{"compound": "Cr2AsO6", "space_group": "P4_2/mnm", "method": "r2SCAN+U", "magnetisation [T]": 0.68, "spin polarisation at Fermi level [%]": 100}
{"compound": "La3Zn11", "space_group": "Immm", "method": "r2SCAN meta-GGA", "permittivity at 633 nm (ε1)": -7.3, "permittivity at 633 nm (ε2)": 28}
{"compound": "Na2La2PtO6", "space_group": "C2", "method": "r2SCAN meta-GGA", "electrons per atom (filled shells, O 2p)": 4.9, "band centre from the valence band top (filled shells, O 2p) [eV]": -2.63}
{"compound": "Sr2CuGa7", "space_group": "P-4m2", "method": "r2SCAN meta-GGA", "interband ε2 (0.5 eV)": 54, "interband ε2 (0.75 eV)": 35, "interband ε2 (1 eV)": 22, "interband ε2 (1.25 eV)": 18, "interband ε2 (1.5 eV)": 18, "interband ε2 (2 eV)": 26}
{"compound": "NaLiMn2Br6", "space_group": "R3", "method": "r2SCAN+U+rVV10", "quadrupole coupling size (Li) [MHz]": 0.0098, "highest NQR line (Li) [MHz]": 0.0049}
{"compound": "SnGeTe3", "space_group": "P-31m", "method": "r2SCAN+rVV10", "electrons per atom (filled shells, Sn 5s)": 1.7, "band centre from the Fermi level (filled shells, Sn 5s) [eV]": -6.51, "electrons per atom (filled shells, Sn 5p)": 2.1, "electrons per atom (filled shells, Ge 4s)": 1.4, "band centre from the Fermi level (filled shells, Ge 4s) [eV]": -9.73, "electrons per atom (filled shells, Ge 4p)": 2.6}
{"compound": "Sc5Hf5Ge6", "space_group": "Amm2", "method": "r2SCAN meta-GGA", "states at Fermi level with spin-orbit coupling [per eV per atom]": 0.40}
{"compound": "Ca2La4Bi3N2", "space_group": "I4/mmm", "method": "r2SCAN+rVV10", "remark": "metallic, and in good metals electrons carry most of the heat", "bulk over shear modulus": 1.96, "longitudinal sound speed [km/s]": 3.81, "transverse sound speed [km/s]": 2.10, "mean sound speed [km/s]": 2.34, "Debye temperature [K]": 227, "minimum lattice thermal conductivity [W/(m K)]": 0.47}